Computed values

## ZnSiO3 (space group Ibam), -2% uniaxial strain along [001]
DFT-PBEsol results
remark: without LO-TO splitting
highest zone-center phonon frequency: 1133 cm-1

## Cs2Eu2AsSb (space group P4mm)
SevenNet-0 (machine-learned potential) results
remark: doubtful: it relaxed to a cell whose proportions differ from the given one's by over 8%; without LO-TO splitting
highest zone-center phonon frequency: 125 cm-1

## NbCu7 (space group Fm-3m)
DFT-HSE06 results
remark: doubtful; without LO-TO splitting
highest zone-center phonon frequency: 252 cm-1

## HfFeRhTl (space group F-43m)
MACE-MPA-0 (machine-learned potential) results
remark: without LO-TO splitting
highest zone-center phonon frequency: 164 cm-1

## copper selenophosphate (Cu3PSe4) (space group I-42m)
vdW-DF3-opt1 results
remark: without LO-TO splitting
highest zone-center phonon frequency: 341 cm-1

## Ru8Co (space group I4/mmm)
PET-OMat-S (machine-learned potential) results
remark: without LO-TO splitting
highest zone-center phonon frequency: 241 cm-1

## HfPd2In (space group P4/mmm), +1.5% uniaxial deformation along [100]
DFT-PBEsol results
remark: without LO-TO splitting
highest zone-center phonon frequency: 166 cm-1

## CaAgSb (space group P-6m2)
DFT-PBEsol results
remark: without LO-TO splitting
highest zone-center phonon frequency: 201 cm-1

## Y4IrO3 (space group Cmmm)
SevenNet-0 (machine-learned potential) results
remark: without LO-TO splitting
highest zone-center phonon frequency: 343 cm-1

## Zr2NbGe2 (space group P4/mbm)
SevenNet-l3i5 (machine-learned potential) results
remark: without LO-TO splitting
highest zone-center phonon frequency: 262 cm-1

## FeHf2Si2 (space group P4/mbm)
PET-OMat-S (machine-learned potential) results
remark: without LO-TO splitting
highest zone-center phonon frequency: 440 cm-1

## C5H5BrClN (space group Pca21), at 2 GPa
r2SCAN+D3(BJ) results
remark: without LO-TO splitting
highest zone-center phonon frequency: 3250 cm-1

## TiCu4Cd (space group F-43m)
DFT-PBEsol results
remark: without LO-TO splitting
highest zone-center phonon frequency: 351 cm-1

## Ti2ScN (space group P6_3/mmc)
MACE-MPA-0 (machine-learned potential) results
remark: without LO-TO splitting
highest zone-center phonon frequency: 504 cm-1

## Zr5WZn2 (space group I4/mmm)
PET-OMAD-S (machine-learned potential) results
remark: without LO-TO splitting
highest zone-center phonon frequency: 190 cm-1

## LiCo3C (space group Pm-3m)
SevenNet-l3i5 (machine-learned potential) results
remark: without LO-TO splitting
highest zone-center phonon frequency: 641 cm-1

## ScHf2Fe9 (space group R-3m)
PET-OMat-S (machine-learned potential) results
remark: without LO-TO splitting
highest zone-center phonon frequency: 350 cm-1

## Cs4Na2SbP (space group P-6m2)
PET-MAD-S 1.6 (machine-learned potential) results
remark: without LO-TO splitting
highest zone-center phonon frequency: 152 cm-1

## SnZnO2 (space group P2_1/m)
DFT (LDA) results
remark: without LO-TO splitting
highest zone-center phonon frequency: 598 cm-1

## Ta8Ge (space group I4/mmm)
DFT-PBEsol results
remark: without LO-TO splitting
highest zone-center phonon frequency: 193 cm-1

## Ag9Zn (space group Pmmm)
PET-MAD-S 1.6 (machine-learned potential) results
remark: without LO-TO splitting
highest zone-center phonon frequency: 159 cm-1

## Ba2Pt2Pd2P3 (space group I-4m2)
PET-MAD-S 1.6 (machine-learned potential) results
remark: without LO-TO splitting
highest zone-center phonon frequency: 303 cm-1

## BeCd3SeTe3 (space group Amm2)
DFT-r2SCAN results
remark: without LO-TO splitting
highest zone-center phonon frequency: 431 cm-1

## Mg2Zn3S4Te (space group R3m)
PET-OMAD-S (machine-learned potential) results
remark: without LO-TO splitting
highest zone-center phonon frequency: 384 cm-1